## N at the Σ5 (210)[001] symmetric tilt grain boundary in bcc W, 1.11 solute atoms per nm²
DFT-PBEsol results
remark: the same calculation in r2SCAN missed its lab check
E$_{seg}$ at the most stable site (reference: most stable site in bulk W, negative = bound): -2.84 eV